HSE06-D3(BJ)//r2SCAN+rVV10 gives the reaction O-GaEt2* + NH2 → O-GaEt(CH2CH2)* + NH3 (hydrogen abstraction by a radical; following O-H* + GaEt3 → O-GaEt2* + C2H6; the grafted Ga is bonded to one O and one OH of the surface) on OH-terminated α-cristobalite SiO2(101) with 4.9 OH nm⁻² as single silanols (A_cell = 1.63 nm²) a calculated electronic gap of the thin slab model with its surface states prior to the reaction step of 5.45 eV, a pre-reaction HOMO level of the slab relative to E_vac of -6.72 eV, an E_LUMO of the slab vs. vacuum (before the step) of -1.28 eV, a calculated transition-state bandgap of the thin slab with surface states included of 2.71 eV, a calculated band gap of the thin slab after the reaction step (surface states included, any gas-phase product removed) of 3.02 eV and a highest occupied orbital energy E_HOMO of the reacted slab (vacuum level at zero, any gaseous product desorbed) of -4.64 eV.